We ran MACE-MPA-0 (machine-learned potential) on ScMn2Al4 in No. 139 (fixed ScMn2Ga4 cell) and found that its bulk modulus is 79 GPa. We ran r²SCAN on Ga2AlAs2Bi in No. 156 and found that its bulk modulus is 60 GPa. When triiron tetraselenide (Fe3Se4) in No. 227 is calculated with SevenNet-0 (machine-learned potential) (remark: not the ground state), the bulk modulus is 45 GPa. We ran GGA-PBEsol on Ti4W5 in I4/mmm and found that its bulk modulus is 206 GPa.